compound & symmetry & theory & bulk modulus B [GPa] \\
\hline
orthorhombic Hf$_{2}$NRu & Immm & DFT (r2SCAN) & 174 \\
tetragonal GeTeY & P4/nmm & DFT (PBEsol) & 67 \\